Simulation summary

Calculations on an O atom (bonded to 1 In and 2 Ga at 1.85 to 2.10 Å) in low-density a-InGaZnO4 (ρ = 4.75 g/cm³) (defect-free, melt-quenched sample 1) with r²SCAN with semicore states (remark: such values missed their lab check; a learned potential made the glass) yield a ¹⁷O QCC (C_Q) of 6.05 MHz.